Computed values

co-substituted antipolar Pbca-ZrO$_2$ with Gd at a cation fraction of 3.12% and F at an anion fraction of 1.56%, zero stress, one Zr$_{31}$GdO$_{63}$F special quasirandom structure (SQS) | r²SCAN+rVV10 | volume per cation site: 33.89 Å³
wurtzite ZnO (P63mc), As on Zn's site, charge +3, no free-carrier scattering, 1e20 defects/cm³, averaged over directions | HSE06 (partly with r²SCAN force constants) + T-matrix and Boltzmann transport (remark: the same calculation in r2SCAN missed its lab check on dopants that give free carriers; the defect's scattering is probably a little low) | lattice thermal conductivity at 300 K (with only the defect's force-constant change): 27.8 W/(m K)
NiAl (No. 221), isolated [111] nanowire with a diameter of 0.85 nm, made, 24 atoms per unit cell, composition Al$_{12}$Ni$_{12}$, T = 300 K, transport along the wire axis | RPBE on rescaled r²SCAN geometries (remark: not checked against measurements) | ballistic conductance: 7.44 G₀ | ballistic conductance per cross-sectional area: 0.980 ×10¹⁵ S/m² | ratio to the bulk's ballistic conductance per area: 0.936 | ratio to the bulk's conductivity (at the same constant relaxation time): 0.672
monoclinic (P21/c) ZrO2 with La on 6.25% of the cation sites, Al on 6.25% of the cation sites and compensating vacancies on 3.12% of the O sites, stress-free, one quasi-random Zr28La2Al2O62 cell | r²SCAN+rVV10 | mean Bader charge of La: 2.14 e | mean Bader charge of Zr: 2.67 e | mean Bader charge of Al: 2.59 e | mean Bader charge of O: -1.36 e
Si(001)-(2×1):H, reaction H* + H* → H2(g) (recombinative desorption) at the two atoms of one dimer (Si-H and C-H), surface supercell of 2.36 nm² | transition-state theory on r²SCAN+rVV10 (remark: this method missed its lab check on barriers) | log10 of the rate constant of crossing the barrier in s⁻¹ (400 °C): -8.3 | log10 of the rate constant of crossing the barrier in s⁻¹ (600 °C): -3.3 | log10 of the rate constant of crossing the barrier in s⁻¹ (800 °C): -0.1 | log10 of the rate constant of crossing the barrier in s⁻¹ (1000 °C): 2.0
the reaction SiClI3* → SiI3* + Cl* on Si-terminated TiSi(210) (axes b < c < a) | harmonic transition-state theory on RPBE//rev-vdW-DF2 (remark: an earlier saddle may be higher; it probably has a faster way to split; no saddle was found on the path) | log10 of the reaction probability per collision from the gas (300 °C): -2.0
amorphous SiO$_2$ surface bearing 4.1 OH groups per nm², reaction O-H* + HfI4 → O-HfI3* + HI at a full inhibitor layer of bis(dimethylamino)dimethylsilane (bound by SiMe2(NMe2)2 + H* → SiC4H12N* + C2H7N; 2.1 per nm²), surface cell area 1.45 nm², p = 10 Pa | transition-state theory on ωB97M-V//r²SCAN+rVV10 (remark: not checked against measurements; one patch of a glass that a learned potential made; the slab has a lower form; with estimated vibrations) | Arrhenius activation energy of the reaction from the adsorbed state (250 °C): 0.76 eV | log10 of the rate constant of the reaction from the adsorbed state in s⁻¹ (250 °C): 5.8 | log10 of the reverse rate constant in s⁻¹ (250 °C): 9.4 | log10 of the reaction probability per collision (250 °C): -1.7
MgO (Fm-3m), interstitial H, charge -1, Td symmetry, local vibrational mode: the only one, 3-fold degenerate | PBEsol at r²SCAN's lattice | harmonic wavenumber: 1680 cm-1
interstitial carbon at the commensurate interface between Al$_3$Sc(111) and the titanium-terminated TiN(111) surface, interfacial solute density of one atom per 0.87 nm², 1:4 surface cells in coincidence at 0°, TiN side strained by -3.4% and -3.4% | r2SCAN (remark: this method missed its lab check; an idealized interface, with no sites tried inside the TiN; the conductor would break within itself first) | Rice-Wang change in the work of separation per solute atom (negative if embrittling) (solute on the Al3Sc fracture surface): 0.02 eV | change in the work of separation per area (solute on the Al3Sc fracture surface): 0.00 J/m²
[Ge(OH)$_4$](aq) + H$_4$SiO$_4$(aq) = [Ge(H$_3$SiO$_4$)(OH)$_3$](aq) + H$_2$O, ligand, in any protonation state: silicate | ωB97M-V/SMD//B3LYP-D4 with 12 explicit outer waters plus a DLPNO-CCSD(T) correction found without them (remark: not checked against measurements, and ωB97M-V/SMD's mean absolute error on binding constants is 1.8 log units) | log10 of the equilibrium constant at 25 °C: 1.7
H/Si(110) (1 H on each first-layer Si), reaction Si-H* + BCl3 → Si-BCl2* + HCl, supercell area of 1.25 nm² | r²SCAN+rVV10 (remark: this method missed its lab check on barriers) | activation barrier (from the adsorbed state): 1.92 eV | transition-state energy (relative to the separated reactants): 1.65 eV
reaction Ir(acac)2* + O* → Ir(acac)* + CH3C(O)2CHC(CH3)O* on Ir(211), acac: acetylacetonate | harmonic transition-state theory on r²SCAN+rVV10//rev-vdW-DF2 (remark: the same calculation in rev-vdW-DF2 missed its lab check on barriers; the barrier may be far too high, as the path may not begin at the reactant's lowest pose) | log10 of the forward rate constant in s⁻¹ (200 °C, per site at unit coverages): -12.0 | log10 of the forward rate constant in s⁻¹ (300 °C, per site at unit coverages): -7.6 | log10 of the forward rate constant in s⁻¹ (400 °C, per site at unit coverages): -4.6 | log10 of the backward rate constant in s⁻¹ (300 °C, per site at unit coverages): 0.6